DFT results

Formula; Symmetry; Case; Theory; Surface energy [J/m²]
orthorhombic Hf₃NiPt₂(101) slab; Pnma; NSP calculation; r²SCAN; 2.02
Pt4InGe3; Cmc21; (110) surface; r²SCAN; 1.12